O-deficient site (V_O) with added Cl close to the a-Al2O3/a-In3GaZn2O8 interface (0.4 Å into the amorphous In3GaZn2O8 from interface 1) was studied in HISS (remark: one site in one model; shallow levels aren't counted), where its stable charge across the gap of amorphous In3GaZn2O8 equals 1 e.